Computed values

Q: What does rev-vdW-DF2 give for CH3OH* → CH3* + OH* on C6H6/Mo(110) (C6H6 precoverage = 1.7 nm⁻²) (1.75 nm² cell) (remark: this method missed its lab check on clean surfaces' barriers; the program warned about an electronic state; the clean surface's cell may differ in width)?
A: The ΔETS relative to the clean surface (gas-phase reference for both) is 0.03 eV.

Task: estimate the optB88-vdW//rev-vdW-DF2 result for the reaction ScCp2Cl* → ScCpCl* + (Cp)* on Al/Sc-terminated Al3Sc(111) precovered with 15.3 Al per nm² (2.03 nm² cell) (remark: the same calculation in rev-vdW-DF2 missed its lab check on clean surfaces' barriers; the surface itself rearranges; the layer rearranges into a higher form than its reference, and a lower one may exist; only an estimate, as no saddle converged; it binds differently on the clean surface; DFT didn't follow the whole path; the clean surface's value is doubtful).
Answer: ΔETS relative to the clean surface (gas-phase reference for both) 0.52 eV

Task: estimate the r2SCAN+rVV10//rev-vdW-DF2 result for the HCOOH* → HCOO* + H* step on ruthenium(0001) carrying 3.1 preadsorbed N,N'-dimethylacetamidinate (Me-amd) ligands per nm² (1.59 nm² cell, Me-amd: N,N'-dimethylacetamidinate) (remark: the same calculation in rev-vdW-DF2 missed its lab check on clean surfaces' barriers; it binds differently on the clean surface; the clean surface's cell may differ in width; the top lies below the separated reactants or products).
Answer: ΔETS relative to the clean surface (gas-phase reference for both) 0.01 eV

Q: What does r2SCAN+rVV10//rev-vdW-DF2 give for the reaction SiCH3* → CH3* + Si* on Si-terminated NbSi2(10-12) precovered with 9.8 C per nm² (1.53 nm² cell) (remark: the same calculation in rev-vdW-DF2 missed its lab check on clean surfaces' barriers; the layer has a lower arrangement that the search missed; the surface itself rearranges; counts from the reactant's rearranged layer; the top may be too high, as its layer is in a higher form than the reactant's; the search may have missed a lower arrangement of the layer; may include a further rebuilding of the surface; the layer is metastable)?
A: The ΔETS relative to the clean surface (gas-phase reference for both) is 1.47 eV.

Task: estimate the rev-vdW-DF2 result for the surface reaction SiH3CH3* → SiH2CH3* + H* on silicon-terminated CoSi2(111) precovered with 0.7 iPr-dad/nm² (1.49 nm² cell, iPr-dad: 1,4-diisopropyl-1,4-diazabutadiene) (remark: this method missed its lab check on clean surfaces' barriers; DFT didn't follow the whole path; an earlier saddle may be higher; the clean surface's cell may differ in width).
Answer: ΔETS relative to the clean surface (gas-phase reference for both) -0.45 eV

Q: What does rev-vdW-DF2 give for the step CH3CH2OH* → CH3CHOH* + H* on hfac-precovered Ir(111) (1.9 hfac/nm²) (1.61 nm² cell, hfac: hexafluoroacetylacetonate) (remark: this method missed its lab check on clean surfaces' barriers; the barrier may be too high, as the path starts above the reactants' lowest state; the clean surface's cell may differ in width)?
A: The ΔETS relative to the clean surface (gas-phase reference for both) is 0.05 eV.

Task: estimate the RPBE//rev-vdW-DF2 result for the reaction Ru(C6H6)(chd)* → Ru(cyclo[CH2CHCHCHCHCH])(C6H6)* + H* on Al-terminated RuAl(100) precovered with 16.1 H per nm² (1.61 nm² cell, chd: 1,3-cyclohexadiene) (remark: DFT didn't follow the whole path; it binds differently on the clean surface).
Answer: ΔETS relative to the clean surface (gas-phase reference for both) 0.75 eV

Task: estimate the RPBE//rev-vdW-DF2 result for the reaction NiCl2* → NiCl* + Cl* on Ni/Si-terminated NiSi(111) precovered with 5.2 I per nm² (1.16 nm² cell) (remark: the barrier may be too high, as the path starts above the reactants' lowest state; the saddle has no imaginary mode on a rigid slab; the layer rearranges into a higher form than its reference, and a lower one may exist; the saddle is mainly another motion than the bond's breaking).
Answer: ΔETS relative to the clean surface (gas-phase reference for both) 2.01 eV

Q: What does r2SCAN+rVV10//rev-vdW-DF2 give for MoO2Br2* dissociation into MoO2Br* and Br* on Si-terminated Mo3Si(110) with 17.7 preadsorbed Mo atoms per nm² (1.35 nm² cell) (remark: the same calculation in rev-vdW-DF2 missed its lab check on clean surfaces' barriers; the clean surface's value is doubtful)?
A: The ΔETS relative to the clean surface (gas-phase reference for both) is -5.18 eV.

Q: What does RPBE//rev-vdW-DF2 give for the reaction Rh(CH2CHCHCH2)(Cp)* + O* → Rh(CH2CHCHCH2)* + cyclo[CH(O)CHCHCHCH]* on Rh(211) precovered with 7.9 O per nm² (1.78 nm² cell) (remark: the surface itself rearranges; the layer rearranges into a higher form than its reference, and a lower one may exist; the clean surface's value is doubtful; only an estimate, as no saddle converged; the clean surface's cell may differ in width)?
A: The ΔETS relative to the clean surface (gas-phase reference for both) is 4.11 eV.

Q: What does rev-vdW-DF2 give for the dissociation of Ti(CH3)Cl3* into Ti(CH2)Cl3* and H* on the Si-terminated C54 TiSi2(111) surface precovered with 10.3 Cl atoms/nm² (1.36 nm² cell) (remark: this method missed its lab check on clean surfaces' barriers; the layer has a lower arrangement that the search missed; the surface itself rearranges; counts from the reactant's rearranged layer; the top may be too high, as its layer is in a higher form than the reactant's; may include a further rebuilding of the surface; the clean surface was searched harder than the layer; it binds differently on the clean surface)?
A: The ΔETS relative to the clean surface (gas-phase reference for both) is 1.58 eV.

Q: What does optB88-vdW//rev-vdW-DF2 give for the reaction Si2Cl6* → 2 SiCl3* on Si-terminated IrSi(011) (axes b < a < c) precovered with 5.1 F per nm² (1.57 nm² cell) (remark: the same calculation in rev-vdW-DF2 missed its lab check on clean surfaces' barriers; only an estimate, as no saddle converged; the clean surface's value is doubtful)?
A: The ΔETS relative to the clean surface (gas-phase reference for both) is 1.57 eV.

Task: estimate the rev-vdW-DF2 result for SiH4* + Cl* → SiH3* + HCl* at the Si-terminated (111) facet of NiSi2 with 9.5 Cl per nm² already preadsorbed (1.15 nm² cell) (remark: this method missed its lab check on clean surfaces' barriers; the barrier may be too high, as the path starts above the reactants' lowest state; the surface itself rearranges; the layer rearranges into a higher form than its reference, and a lower one may exist; the clean surface's value is doubtful; it binds differently on the clean surface).
Answer: ΔETS relative to the clean surface (gas-phase reference for both) 2.69 eV

Q: What does optB88-vdW//rev-vdW-DF2 give for the dissociation of AlH(CH3)2* into Al(CH3)2* and H* on the Al-terminated θ-CuAl2(001) surface precovered with 9.6 Cl atoms/nm² (1.46 nm² cell) (remark: the same calculation in rev-vdW-DF2 missed its lab check on clean surfaces' barriers; the layer has a lower arrangement that the search missed; the surface itself rearranges; the layer rearranges into a higher form than its reference, and a lower one may exist; may include a further rebuilding of the surface; it binds differently on the clean surface)?
A: The ΔETS relative to the clean surface (gas-phase reference for both) is -0.08 eV.

Q: What does RPBE//rev-vdW-DF2 give for CoH(PF3)4* → CoH(PF3)3* + PF3* over CoSi(100) terminated by Co and Si, N(CH3)2 precoverage 2.6 nm⁻² (1.56 nm² cell) (remark: only an estimate, as no saddle converged; the clean surface's value is doubtful)?
A: The ΔETS relative to the clean surface (gas-phase reference for both) is 1.44 eV.

Q: What does r2SCAN+rVV10//rev-vdW-DF2 give for the reaction Mo((CH3)3CN)2(N(CH3)2)2* → Mo((CH3)3CN)(N(CH3)2)2* + (CH3)3CN* on Si-terminated tetragonal MoSi2(112) precovered with 2.4 N(CH3)2 per nm² (1.65 nm² cell) (remark: the same calculation in rev-vdW-DF2 missed its lab check on clean surfaces' barriers; the surface itself rearranges; the layer rearranges into a higher form than its reference, and a lower one may exist; the clean surface was searched harder than the layer; it binds differently on the clean surface; the clean surface's value is doubtful)?
A: The ΔETS relative to the clean surface (gas-phase reference for both) is 1.12 eV.